Computed values

VSe$_2$I$_2$ [C2/m] | r2SCAN+rVV10 | mean atomic volume 29.4 Å³/atom